r2SCAN predicts that CaMg$_{26}$Sc$_{18}$Ru$_{9}$ [P4/mmm, No. 123] has a lattice parameter a of 9.674 Å and a lattice parameter c of 12.32 Å.